First-principles data

Q: What does r2SCAN+rVV10 give for the reaction Y(CH3)* + F* + Al(CH3)3(g) → Y(CH3)2* + AlF(CH3)2(g) at the added Y atom (originally bonded to 6 F) on YF3(010) with an extra YF3 formula unit (cell area 1.66 nm²) (remark: not checked against measurements)?
A: The reaction energy of the ligand's uptake is 0.89 eV.

Q: What does HSE06 give for H_i in a-Sn-Zn-O (Sn:Zn = 1:1) (155-atom cell, configuration 5, Fermi energy at the conduction band edge, ½H2 reference) (remark: a learned potential made the glass; not checked against measurements)?
A: The ΔE_f of the most stable configuration among the sites, q = +1 is -1.14 eV and the formation energy of the charge -1 defect at its most stable site, with only hydrides counted in the -1 state is 0.79 eV.

Q: What does r2SCAN with half a core hole give for an O atom (of a hydroxyl; neighbours Ga at 1.84 Å (which has 4 O), Ga at 1.89 Å (5 O); H at 1.044 Å; 1.04 Å from the defect) at interstitial H (charge +1; as a hydroxyl; nearest metals Ga at 2.3 Å, Ga at 2.4 Å, Zn at 2.4 Å, Ga at 2.7 Å and Ga at 2.8 Å) in amorphous Ga-Zn oxide (Ga:Zn = 5:1) (1 eV broadening, energy scale calibrated to ZnO's measured peak) (remark: not checked against measurements; a learned potential made the glass)?
A: The O K-edge absorption cross section at the 1st of 2 peaks is 1.49 Mb and the O K-edge XAS peak cross-section (peak 2 of 2) is 1.55 Mb.

Task: estimate the HISS result for interstitial H near the HfO2–GaAs(001) interface (Ga-terminated GaAs) (0.7 Å into the amorphous HfO2 from interface 2, the lower cation-terminated (001) face of GaAs against HfO2, bonded to 1 O at charge +1, bonded to 1 O at charge -1) (remark: one site in one model; a metastable level in HSE06; the H stays a proton, with its electrons on the stack's own atoms; the same calculation in HSE06 missed its lab check).
Answer: (0/-1) charge transition level above the VBM of GaAs 1.24 eV

Task: estimate the HSE06 result for tungsten substituting for gallium near the interface of amorphous HfO2 on amorphous InGaZnO4 (within non-crystalline InGaZnO4, 2.8 Å from interface no. 1) (remark: one site in one model; one charge is only metastable; the glass itself may hold the carrier; a lower state of another sort isn't counted).
Answer: +3/+2 CTL referenced to the VBM of amorphous InGaZnO4 2.83 eV and +3/+1 CTL referenced to the VBM of amorphous InGaZnO4 2.68 eV

Q: What does HSE06 ΔSCF on r2SCAN+rVV10 geometries give for a Si atom (bonded to H and 3 C) of intact adsorbed SiHMe3 on clean m-ZrO2(-111) (surface coverage 0.75 nm⁻²) (remark: its lab check passed, but had no case like this; at best metastable, as a reacted form is lower)?
A: The Si 2p3/2 binding energy (referenced to the vacuum level of the adsorbate-free surface, calibrated to one measured line) is 105.96 eV.

Q: What does transition-state theory on HSE06-D3(BJ)//r2SCAN+rVV10 with a CCSD(T) cluster correction give for the etch step (*O)3Si(CH3) + HF(g) + H2O(g) → (*O)3SiF + CH4(g) + H2O(g) (HF replacing CH3, with H2O as the proton's relay) on single-silanol-terminated (101) surface of α-cristobalite SiO2 with a hydroxyl density of 4.9 nm⁻² (in-plane cell area of 1.63 nm²) (remark: r2SCAN+rVV10 missed its lab check on barriers; a higher saddle may lie on the way; a lower path may exist; other bonds change too)?
A: The log10 k (k in s⁻¹, reaction from the adsorbed state, 25 °C) is -27.3, the log10 k (k in s⁻¹, reaction from the adsorbed state, 250 °C) is -10.6 and the log10 k (k in s⁻¹, reaction from the adsorbed state, 600 °C) is -1.8.

Task: estimate the rev-vdW-DF2 result for HCl adsorbed on Si-terminated IrSi(011) (axes b < a < c) precovered with 12.7 F per nm² (A = 1.57 nm²) (remark: this method missed its lab check on clean surfaces; the surface itself rearranges; the layer rearranges into a lower form than its reference; the layer has a lower arrangement that the search missed; the search may have missed a lower arrangement of the layer; may include a further rebuilding of the surface; the layer is metastable).
Answer: E_ads (negative if bound) -0.14 eV and change in adsorbate binding energy from the clean surface (positive = weakened, negative = strengthened) 0.20 eV

Task: estimate the r2SCAN+rVV10 result for the reaction As-Se + H2 → As-H + H-Se of one molecule with one As-Se bond in As2Se3 in non-crystalline form (at one 2.46 Å bond picked as typical, with the attacked As bonded to 3 Se, and the leaving Se to 1 Se and 1 As at an angle of 108° to the bond, in the product) (remark: a learned potential made the glass).
Answer: As–Se distance (attacked atom to leaving atom) 4.00 Å, r(As_attacked–H_mol) for the molecule's attacking atom 1.53 Å, H(attacking)–H(transferred) distance 3.62 Å and Se···H distance (leaving atom to transferred atom) 1.49 Å

Q: What does r2SCAN give for Si on Ge's site next to interstitial Li in diamond-cubic Ge (Fd-3m) (at the measured lattice, charge +1, C2v symmetry, local vibrational mode: the 4th highest of 6, shared by the defect's Si and Li)?
A: The change in harmonic vibrational wavenumber on substituting ⁶Li for ⁷Li in the defect is 21.3 cm^-1 and the harmonic vibrational frequency shift on substituting ³⁰Si for the defect's ²⁸Si is -1.9 cm^-1.

Task: estimate the r2SCAN on r2SCAN+rVV10 geometries result for an F atom (in C5HF6O2; bonded to C; one of 6 alike) of reacted hexafluoroacetylacetone (enol) (split into C5HF6O2 (on Zn) and H (on O)) on wurtzite (B4) ZnO with a bare (10-10) surface (surface coverage 0.75 nm⁻²) (remark: other products may be lower).
Answer: initial-state Bader charge of F (no core hole) -0.66 e, atoms-in-molecules (AIM) charge on F with the core vacancy present and its charge counted 0.06 e, adsorbate Bader electron gain in the core-hole state (overstates charge transfer) 0.10 and range of initial-state F 1s core-level shifts among like atoms (max − min) 0.26 eV

Q: What does PBEsol give for the solute element Sb at the (100)-oriented free surface of cubic Cu (Fm-3m) ((9 -1 1) vicinal slab, no reconstruction, steps ∥ [011], terraces 11.4 Å across, 1 step-bound Sb adatom/7.6 Å of step) (remark: converged only to about 0.04 eV)?
A: The work function minus that of the bare surface is 0.01 eV.